{"formula": "YTaBr2Cl6", "sg": "P1", "xc": "DFT (PBE)", "conduction-band effective mass [m_0]": 2.17}
{"formula": "ScLaCdO4", "sg": "I4mm", "xc": "DFT (r2SCAN)", "conduction-band effective mass [m_0]": 0.70}
{"formula": "SnHfSr2O6", "sg": "I4/m", "case": "-2% uniaxial deformation along [110]", "xc": "vdW-DF", "remark": "doubtful: the cells may be in different spin or electronic states, so their differences needn't come from the stated change", "conduction-band effective mass [m_0]": 0.49}
{"formula": "ordered Ta1.5Nb0.5O5", "sg": "Amm2", "xc": "DFT (PBEsol)", "conduction-band effective mass [m_0]": 0.86}
{"formula": "SnZr2SrBa2O9", "sg": "P3m1", "case": "+1% (0001) biaxial strain", "xc": "DFT (PBE)", "conduction-band effective mass [m_0]": 0.83}
{"formula": "kyanite (Al2SiO5)", "sg": "P-1", "case": "+3% uniaxial strain along [001]", "xc": "DFT (r2SCAN)", "conduction-band effective mass [m_0]": 0.41}
{"formula": "BeLiAs", "sg": "P4/nmm", "case": "+2% uniaxial deformation along [100]", "xc": "DFT (LDA)", "conduction-band effective mass [m_0]": 0.32}
{"formula": "ordered Sc0.5Al0.5N", "sg": "Cm", "case": "-1.5% uniaxial deformation along [001]", "xc": "DFT (PBE)", "conduction-band effective mass [m_0]": 1.02}
{"formula": "Al4Te2SeS", "sg": "P3", "xc": "PBE+D3(BJ)", "conduction-band effective mass [m_0]": 0.55}
{"formula": "SnPbO2", "sg": "P4mm", "case": "-2% uniaxial deformation along [001]", "xc": "GLLB-SC", "conduction-band effective mass [m_0]": 0.28}
{"formula": "Cd3Mg2STe4", "sg": "Cm", "case": "-0.8% uniaxial deformation along [010]", "xc": "DFT (LDA)", "conduction-band effective mass [m_0]": 0.10}
{"formula": "ordered Hf0.5Zr0.5O2", "sg": "I41/a", "xc": "GLLB-SC", "conduction-band effective mass [m_0]": 1.16}